{"formula": "HfO2, tetragonal, S.G. P42/nmc, cation sites 6.25% Ba and 6.25% Mo", "case": "0 GPa, Hf28Ba2Mo2O64 quasirandom supercell, single configuration", "xc": "HSE06 on r2SCAN+rVV10 geometries", "remark": "the same calculation in r2SCAN+rVV10 missed its lab check; the tetragonal cell is distorted, and is tetragonal only on average", "ΔE relative to the polar Pca2_1 phase [meV per formula unit]": -25.8}
{"formula": "initially bare 4H-SiC(11-20), after adsorbing 3.7 O per nm²", "case": "1.07 nm² cell", "xc": "r2SCAN+rVV10", "remark": "a lower structure may exist; a rebuilt layer, which a real surface needn't reach; from a provisional projection", "initial mean ICOHP of intact Si–C backbonds, surface Si later bonded to 1 added O [eV]": -7.86, "bond-averaged ICOHP for intact back bonds from surface Si with 1 added O to neighboring C, after modification [eV]": -7.11}
{"formula": "(2×2)-O_fcc/Ir(111) at θ_O = 0.25", "case": "surface Ir atom (bonded to 9 Ir, and to Cl of the adsorbate; 1.2 Å below the adsorbate-free surface's top heavy atom; one of 2 alike) beside intact adsorbed MoCl5, surface coverage 0.98 nm⁻²", "xc": "r2SCAN+rVV10", "remark": "may be in another magnetic state; at best metastable, as a reacted form is lower; a bond of the surface opens", "length of the shortest iridium–iridium bond [Å]": 2.68, "d_max(Ir–Ir) [Å]": 2.75, "r(Ir_surf–Cl_ads) [Å]": 2.36}
{"formula": "amorphous SiO2 with 4.1 OH/nm²", "case": "band of the symmetric Si-O stretch of O bonded to Mo and Si (mixed with the Si-O stretch of O bonded to Mo and Si; Mo-O stretch of O bonded to Mo and Si; one mode per cell) at the reacting site after the step O-H* + (O)2MoCl3* → (O)3MoCl2* + HCl (earlier: MoCl5 binds at O-H and loses Cl as HCl, then the grafted group loses Cl as HCl to another O-H), in-plane cell area of 1.5 nm²", "xc": "DFT (PBEsol)", "remark": "one small patch, and a learned potential made the glass; the product may have lower forms", "mean length of the bonds involved in the stretch [Å]": 1.648}
{"formula": "ferroelectric orthorhombic HfO2", "case": "complex formed by a substitutional C impurity at the O site and interstitial H (C_O–H_i), charge +1, at a 3-fold site of O, C1 symmetry, local vibrational mode: the 4th highest of 4, a bend or wag of H across its bond to C", "xc": "r2SCAN meta-GGA", "remark": "its lab check passed, but had no case like this; may lie within the host's longitudinal optical band", "harmonic vibrational frequency [cm⁻¹]": 805}
{"formula": "Si(100)-(2×1), with one H on each dimer atom", "case": "etch step I(g) → I (on its neighbour Si and a further Si), with the surface's Si-Si parted (the first reaction of I• near the Si-Si back bond of (*Si)2(*SiH)SiI), 1.18 nm² cell", "xc": "r2SCAN+rVV10", "remark": "this method missed its lab check on barriers; a barrierless path may exist; a lower path may exist; another bond may react more easily; semilocal DFT tends to lower or remove radicals' barriers; the saddle may be that of another motion", "barrier height for the reverse reaction [eV]": 0.18}
{"formula": "Rh(100) surface bearing a layer of atomic F", "case": "5.2 at./nm² of F", "xc": "r2SCAN+rVV10 on rescaled rev-vdW-DF2 geometries", "remark": "the same calculation in rev-vdW-DF2 missed its lab check on pure metals", "mean adsorption energy per adsorbed F atom with respect to gaseous HF minus 0.5 H2, negative = exothermic [eV]": -0.37}
{"formula": "non-crystalline In-Ga oxide of metal composition In:Ga = 1:5", "case": "O atom (bonded to 3 Ga; 3.80 Å from the defect) at an O vacancy with two H 3.9 and 4.1 Å away (charge 0; as two H on metals; the missing O was bonded to 3 Ga; the metals nearest to the vacant site are Ga at 2.1 Å, Ga at 2.1 Å, Ga at 2.8 Å, Ga at 2.9 Å and Ga at 2.9 Å)", "xc": "LAK on r2SCAN geometries", "remark": "such values missed their lab check; a learned potential made the glass; includes a lasting rearrangement of the glass", "oxygen-17 quadrupolar coupling C_Q [MHz]": 5.64}